First-principles data

Calculations on LuAcS<sub>3</sub> in Cmcm with r2SCAN (remark: the crystal is unstable) yield an energy change ΔE on losing sulfur as a solid of 3.51 eV per S atom.

With r2SCAN, we obtain for Ba<sub>2</sub>ZnBi<sub>2</sub> in Ibam a theoretical direct gap E<sub>g</sub>^dir of 0.64 eV.